DFT results

formula & case & functional & remark & thermodynamically stable charge state for all Fermi levels in the gap of amorphous InGaZn$_{4}$O$_{7}$ [e] \\
\hline
near-interface Hf_Zn in an a-HfO$_{2}$/a-InGaZn$_{4}$O$_{7}$ stack & 1.5 Å into the amorphous InGaZn4O7 from interface 1, at a site bonded to 4 O & TASK & one site in one model; shallow levels aren't counted; includes a wider rearrangement of the stack & 2 \\